First-principles data

r2SCAN+rVV10 predicts that a shorted capacitor of wurtzite Al0.67Sc0.33N (0001) between Ti-ended TiN(111) electrodes (8 cation planes thick, ordered alloy with zigzag chains of the rarer cation, rock-salt TiN strained to fit the film, single domain, with 1/3 O added for each outermost cation at its top interface, polarized toward the top interface) (remark: not checked against measurements) has a mean bulk cation–anion polar displacement along the out-of-plane direction of 0.50 Å. r2SCAN+rVV10 gives (0001)-oriented wurtzite-type Al$_{0.86}$B$_{0.14}$N between N-terminated MoN(0001) electrodes at zero bias (8 cation monolayers, alloy ordered with zigzag chains of the minor cation, misfit taken up by straining the NiAs-type MoN, atomically abrupt interfaces, no domain walls) (remark: not checked against measurements) a mean bulk cation–anion polar displacement along the out-of-plane direction of 0.56 Å. r2SCAN+rVV10 gives the TaC/Al$_{0.75}$Y$_{0.25}$N/TaC stack in short circuit ((0001)-oriented wurtzite film, Ta-terminated (111) electrodes) (idealized single-domain stack with sharp interfaces, film of 8 cation planes with minority cations ordered in zigzag chains, its in-plane lattice imposed on TaC (NaCl prototype)) (remark: not checked against measurements) a mean bulk cation–anion polar displacement along the out-of-plane direction of 0.57 Å. r2SCAN+rVV10 gives a shorted capacitor of polar (Pca21) Hf0.5Zr0.5O2 (001) between N-ended TiN(111) electrodes (8 cation planes thick, ordered alloy, rock-salt TiN strained to fit the film, abrupt single-domain model, polarization counted from cubic fluorite, with 1 O added for each outermost cation at its top interface, polarized away from the top interface) (remark: not checked against measurements) a mean bulk cation–anion polar displacement along the out-of-plane direction of 0.29 Å. r2SCAN+rVV10 gives a shorted capacitor of wurtzite Al0.67Sc0.33N (0001) on Pt(111) and under Nb-ended NbN(111) (8 cation planes thick, ordered alloy with zigzag chains of the rarer cation, fcc Pt and rock-salt NbN strained to fit the film, abrupt single-domain model, polarized away from the top interface) (remark: not checked against measurements) a mean bulk cation–anion polar displacement along the out-of-plane direction of 0.50 Å.